Simulation summary

vdW-DF-C09 predicts that Zr4PtGa (I422, tetragonal) has a density of states N(E) averaged over approximately EF ± 0.2 eV of 1.000 states/eV per atom.